{"compound": "CdSn2Se2Te", "space_group": "C2/c", "system": "C2 order with 56% unlike pairs", "method": "DFT (PBEsol)", "D_calc [g/cm^3]": 6.590, "average nearest-neighbour interatomic distance [Å]": 2.888, "lattice constant a [Å]": 7.390, "lattice constant b [Å]": 12.49, "c [Å]": 7.386, "conventional unit cell angle β [°]": 110.1}
{"compound": "Ni3Zn3GaSb", "space_group": "Amm2", "system": "(001) biaxial strain, ε = +2.4%", "method": "DFT (PBEsol)", "V/N [Å³/atom]": 13.7}